DFT results

Q: What does AM05 give for AlB2N3 (Cmc2_1) (pressurized to 8 GPa)?
A: The electron effective mass is 0.87 m0.

Task: estimate the DFT (LDA) result for NiCu (P-6m2) (remark: doubtful: the k-mesh, or the interpolation on it, may be too coarse).
Answer: DOS near EF (about ±0.2 eV) 0.828 states/eV per atom and mean Fermi speed 3.480 10⁵ m/s